r²SCAN gives Lu substituting for In in antiperovskite Sc3InN (Pm-3m) (14.3% Lu) a DOS within ~0.4 eV of EF of 0.578 states/eV per atom.

mBEEF gives a (110)-oriented Y2CuGa surface (Fm-3m) (4.9 Å thick) (remark: doubtful: it includes the strain energy of another functional's geometry) a specific surface energy of 1.10 J/m².

LDA (VWN) gives the (001) surface of B19 WIr (Pmma) (14.4 Å film) a calculated Eg of 0.00 eV.

HSE06 predicts that a (11-20)-oriented WTi2VC4 surface (R3m) (7.5 Å thick) (remark: doubtful: it includes the strain energy of another functional's geometry) has a specific surface energy of 3.30 J/m².

PBEsol predicts that neutral v_Ca (site 2 of 2) in Ca4YSe5 (I4/mmm) (periodic cell with 30 atoms) has a DOS within ~0.4 eV of EF of 0.100 states/eV per atom.

HSEsol gives the (110) surface of BaIr8P4 (I4/m) (14.6 Å film) a DOS within ~0.2 eV of EF of 0.323 states/eV per atom.

PBEsol predicts that a (101)-oriented EuAgSeF surface (P4/nmm) (11.1 Å thick) has a specific surface energy of 0.68 J/m².

PET-OMAD-S (machine-learned potential) gives Zn_In (site 1 of 4) in In4Ga3As3Sb4 (P1) (1 in every 8 substituted) a substitution energy E_sub of 0.21 eV.

PBEsol+DMFT predicts that Au substituting for Li in LiNbO2 (P63/mmc) (1 in 8) has a largest screened d-shell local moment in the paramagnetic phase of 0.000 μB and a largest unscreened (instantaneous) d-shell local moment of 1.512 μB.

LDA predicts that a (001)-oriented film of NdTeCl (≈8-Å-thick layer) has a magnetic moment per atom of 1.02 Bohr magnetons per atom.

r²SCAN gives Ge substituting for Pb (site 3 of 3) in Pb3Sn2S4Se (C2) (1 in 15) a lattice constant a of 7.320 angstrom, a cell length b of 21.29 angstrom, a unit-cell edge length c of 4.242 angstrom, an average of the 6 shortest interatomic distances from the doping site of 2.912 angstrom and a change in average atomic volume of 1.665 %.

r²SCAN gives Pd_Pt in V7Pt (Im-3m) (1 in every 4 substituted) a lattice constant a of 5.976 angstrom, an average of the 8 shortest interatomic distances from the doping site of 2.592 angstrom and a change in average atomic volume of 0.023 %.